Simulation summary

compound & system & theory & remark & nuclear quadrupole coupling constant C_Q of ¹⁷O [MHz] \\
\hline
a-InGaZnO$_{4}$ & O atom (bonded to 3 In; 3.09 Å from the defect) at interstitial H (charge +1; as a hydroxyl; nearest metals Ga at 2.5 Å, Zn at 2.6 Å, Zn at 2.7 Å, In at 2.7 Å and Zn at 3.1 Å) & LAK on r²SCAN geometries & such values missed their lab check; a learned potential made the glass & 4.04 \\